{"compound": "V2AlC", "space_group": "P63/mmc", "system": "N trapped at a vacancy of V, N next to 3 Al and 2 V", "method": "r²SCAN", "lowest of the three local vibrational mode energies of N (host atoms fixed) [meV]": 60, "energy quantum of the second-highest of the three localised nitrogen vibrations with the host held fixed [meV]": 75, "highest of the three localised-mode energies of nitrogen (frozen host) [meV]": 79}